First-principles data

r2SCAN+rVV10 gives MeOH adsorbed on hydroxylated tetragonal SrTiO3(001), SrO-ended, with 3.3 OH that bridge two Sr and 3.3 lattice OH per nm² (coverage 0.83 per nm², intact) (remark: the real surface's reconstruction is left out; the surface is metastable, as it has a lower form) an energy cost of deforming the surface to its adsorbed geometry of 0.22 eV, an energy cost of distorting the adsorbate from its free geometry to its adsorbed geometry of 0.06 eV, an interaction energy of the deformed adsorbate and surface of -1.37 eV, a nonlocal dispersion contribution to the adsorption energy of -0.19 eV, a zero-point vibrational energy difference upon adsorption of 0.05 eV and a highest harmonic wavenumber of the adsorbate of 3106 cm-1.